Computed values

Ag₇PtZn (Imm2, #44) was studied in PET-OMat-S (machine-learned potential), where its isotropic shear modulus μ (Hill approximation) equals 26.76 GPa, its VRH-averaged elastic modulus E equals 73.57 GPa, its maximum phonon frequency at Γ (simulation cell) equals 157.0 1/cm, its mixing enthalpy with respect to I4/mmm PtZn₈ and I4/mmm PtAg₈ equals -14.65 meV per atom, its polycrystalline Poisson's ratio ν (Hill average) equals 0.375 and its polycrystalline longitudinal sound velocity equals 3.496 km s⁻¹.

Sr substituting for Ag in α′-Ag3In (Pm-3m) (1 in 24) was studied in r²SCAN, where its unit-cell edge length a equals 4.244 Å, its average bond length at the dopant site (12 nearest neighbors) equals 3.148 Å and its change in cell volume per atom equals 4.250 %.

Within PBEsol, Cd incorporated on the Ag sublattice (Cd_Ag) in chalcopyrite silver gallium selenide (1/8 substitution) is found to have a substitution energy of 0.2 eV.

Al₆Ta₂W₃ (Amm2, #38) was studied in EAM (force field) (remark: doubtful: it relaxed to a cell whose proportions differ from the given one's by over 8%), where its V/N equals 18 Å3/atom.

Ba substituting for Ca in Ca2Rh3Pt (R-3m) (1 in 8) was studied in HSE12s, where its electronic density of states near the Fermi level (within about 0.4 eV) equals 0.498 states/eV per atom.

GaInPSb (Pmm2, #25) was studied in HSE06, where its computed lowest direct bandgap equals 0.627 eV.

the Al₃Cr₂ (001) surface (P4₁32, #213) (film 8.1 angstroms in thickness) was studied in SevenNet-0 (machine-learned potential), where its surface formation energy equals 1.7 J m⁻².

Within PBEsol, a neutral O vacancy (V_O) (4-fold site) in scandium oxyorthosilicate (Sc₂SiO₅) (I4₁/amd, #141) (cell size N_atoms = 32) (remark: doubtful: the moment doesn't fit the electron count, so bands are partly filled on this k-mesh) is found to have a net μ_spin per cell of 1.332 μ_B and a largest single-site spin moment (m_max) of 0.119 μ_B.

Within HSE06, a (0001) slab of palladium (Pd) (R3̄m, #166) (film 13.6 angstroms in thickness) is found to have a computed energy gap of 0.0 eV. Experiment gives bulk Pd (phase not stated) a band gap of 0 eV (a metal, no gap).

Within HSE06, the CsSbSn (112̄0) surface (P6₃mc, #186) (film 6.7 angstroms in thickness) is found to have a computed energy gap of 1.1 eV.

Au substituting for W in tetragonal WO3 (P4/ncc) (1 in 8) was studied in r²SCAN+rVV10, where its computed widest band gap in the vicinity of the Fermi level equals 0.775 eV and its computed energy gap between occupied and unoccupied states equals 0.000 eV. Experimentally, undoped WO3 (monoclinic I (γ), P21/c) has a band gap of 2.71 eV (quasi-cubic-like crystals, nearly equal {002}, {200}, {020} facets).

Within PBEsol, CaPt₂Y (P4/mmm, #123) is found to have an electronic density of states near the Fermi level (within about 0.2 eV) of 0.406 states/eV per atom, an average v_F of 7.746 10⁵ m/s, an isotropic shear modulus μ (Hill approximation) of 38.32 GPa, a VRH-averaged elastic modulus E of 100.8 GPa, an elastic stiffness coefficient c11 of 138.5 GPa and an elastic stiffness coefficient c12 of 72.31 GPa.